At the scalar-relativistic PBE0 level, the isolated neutral Be–N diatomic system (lowest-lying state found, central collision (b = 0), energy in the centre-of-mass frame) (remark: not checked against measurements) shows a minimum internuclear distance at a collision energy of 1 eV of 1.127 Å, a minimum internuclear distance at a collision energy of 3 eV of 1.050 Å, a minimum internuclear distance at a collision energy of 10 eV of 0.912 Å, a minimum internuclear distance at a collision energy of 30 eV of 0.732 Å, a minimum internuclear distance at a collision energy of 100 eV of 0.4733 Å and a minimum internuclear distance at a collision energy of 300 eV of 0.3049 Å. At the scalar-relativistic r2SCAN level, the isolated neutral H–Ir diatomic system (lowest-lying state found, central collision (b = 0), energy in the centre-of-mass frame) (remark: not checked against measurements; lacks spin-orbit coupling, which matters here) shows a minimum internuclear distance at a collision energy of 1 eV of 1.101 Å, a minimum internuclear distance at a collision energy of 3 eV of 1.042 Å, a minimum internuclear distance at a collision energy of 10 eV of 0.915 Å, a minimum internuclear distance at a collision energy of 30 eV of 0.746 Å and a minimum internuclear distance at a collision energy of 100 eV of 0.544 Å.